Calculated properties

Calculations on YLu$_{2}$Sc$_{3}$Pd$_{6}$ (space group No. 71) with PBEsol yield a volume of 18.7 Å³ per atom.